monoclinic HfO2(-111) fluorinated to 18.3 F atoms/nm², surface Hf atom (bonded to 4 F and O, and to 2 N of the adsorbate; 0.3 Å above the adsorbate-free surface's top heavy atom) beside intact adsorbed Sn(NMe2)4, coverage 0.76 per nm² / HSE06 ΔSCF on r2SCAN+rVV10 geometries (remark: its lab check passed, but had no case like this; the surface is metastable, as it has a lower form; a bond of the surface opens; less sure, as electrons probably drifted into a level that the hole pulls down; less sure for a transition metal in a compound) / Hf 4f7/2 core-level shift with respect to the substrate line: 0.86 eV